Calculated properties

Crystal; Space group; Functional; Calculated band gap Eg [eV]
ordered Ga₀.₅Al₀.₅N; R3m; GLLB-SC; 4.1
Fe₃AlH; Pm3̄m; PBEsol; 0.0